Task: estimate the DFT-LDA result for BaSrZr2O6 (space group Amm2, #38) (-0.5% axial strain in the [001] direction).
Answer: directional harmonic mean hole mass ⟨1/mh*⟩⁻¹ 1.262 m0